Calculated properties

[GLLB-SC] MgZnAsCl, isolated sheet, +1% equibiaxial in-plane strain: theoretical minimum vertical band gap = 2.209 eV
[GW (G₀W₀@PBE)] Ga3P2As in P3m1, under an applied pressure of 8 GPa: theoretical minimum vertical band gap = 2.211 eV
[LAK] rock-salt InN in Fm-3m (remark: doubtful: the cell isn't fully relaxed): theoretical minimum vertical band gap = 1.388 eV [observed: InN (wurtzite, P63mc): band gap 0.7 eV (298 K, approximate)]
[WC] ScAlN2 in P4/mmm, +1.6% equibiaxial strain in (110), other strain components zero: theoretical minimum vertical band gap = 0.654 eV